Calculated properties

DFT (LDA) run on Hf2CN (R3m), substitutional boron on the carbon site, 1 in 7 finished: N(E) within ~0.4 eV of E_F = 0.344 states/eV per atom